{"formula": "Mg2SiO4", "sg": "Cmc21", "case": "at 5 GPa", "xc": "RS-DDH", "computed energy band gap [eV]": 8.52, "expt.": "Mg2SiO4 (forsterite, Pnma) at ambient pressure: optical gap 7.5 eV (single crystal, onset of absorption, possibly excitonic, band gap may be higher, optical transmission)"}
{"formula": "NaLi2Ta3O6", "sg": "Cm", "xc": "HSE", "computed energy band gap [eV]": 2.64}
{"formula": "In5PAs4", "sg": "I-4", "xc": "r²SCAN+rVV10", "computed energy band gap [eV]": 0.24}
{"formula": "Cd5S4Se", "sg": "Cm", "case": "+4.5% uniaxial strain along [010]", "xc": "HSE", "computed energy band gap [eV]": 1.82}
{"formula": "wurtzite AlAs", "case": "+1.2% uniaxial strain along [0001]", "xc": "RS-DDH", "computed energy band gap [eV]": 2.23, "expt.": "unstrained AlAs (F-43m): band gap 2.15 eV (300 K)"}
{"formula": "MgGa2Te4", "sg": "P-42m", "xc": "LDA", "computed energy band gap [eV]": 0.58}
{"formula": "ZnRh5", "sg": "Cmmm", "xc": "HSE", "computed energy band gap [eV]": 0.00}
{"formula": "CdBeGe2P4", "sg": "I-4", "case": "on the lattice of BeCdSi2P4", "xc": "r²SCAN", "computed energy band gap [eV]": 1.24}
{"formula": "ZrTe", "sg": "P-6m2", "xc": "N12-SX", "computed energy band gap [eV]": 0.00}
{"formula": "CdPb4Te5", "sg": "Immm", "xc": "OFR2", "computed energy band gap [eV]": 0.28}
{"formula": "PtBa2O4", "sg": "Cmmm", "xc": "r²SCAN", "computed energy band gap [eV]": 0.60}
{"formula": "Ge3SnO8", "sg": "C2/m", "xc": "HSE", "computed energy band gap [eV]": 3.26}
{"formula": "Mg5S3SeTe", "sg": "Imm2", "case": "at 0.5 GPa", "xc": "r²SCAN0", "computed energy band gap [eV]": 3.55}
{"formula": "SnAg2Ca", "sg": "P4/mmm", "xc": "HSE", "computed energy band gap [eV]": 0.00}
{"formula": "Mg6SSe2Te3", "sg": "Pm", "case": "+2.4% biaxial strain in the (100) plane, other dimensions held", "xc": "HSE", "computed energy band gap [eV]": 2.72}
{"formula": "PdPt3Zn4", "sg": "P4/mmm", "xc": "AM05", "computed energy band gap [eV]": 0.00}
{"formula": "AlAsSiSe", "sg": "P3m1", "xc": "HSE06+D3", "computed energy band gap [eV]": 1.70}
{"formula": "rock-salt ScSe", "case": "+1.5% biaxial strain in the (110) plane, other dimensions held", "xc": "WC+SOC", "computed energy band gap [eV]": 0.00}
{"formula": "Pb2SnSiO8", "sg": "Immm", "xc": "HSE", "computed energy band gap [eV]": 1.67}
{"formula": "Mn6Al2GaSi3", "sg": "Immm", "xc": "r²SCAN", "computed energy band gap [eV]": 0.00}
{"formula": "chalcopyrite AlAgSe2", "xc": "B1WC", "computed energy band gap [eV]": 2.20, "expt.": "band gap 2.55 eV (chalcopyrite)"}
{"formula": "In3PTe2", "sg": "I4/mmm", "xc": "GGA-PBEsol", "computed energy band gap [eV]": 0.00}
{"formula": "Zn2Pt2La", "sg": "P4/mmm", "xc": "HISS", "computed energy band gap [eV]": 0.00}
{"formula": "InAl2PAs2", "sg": "I-4m2", "case": "at 2 GPa", "xc": "LDA", "computed energy band gap [eV]": 1.21}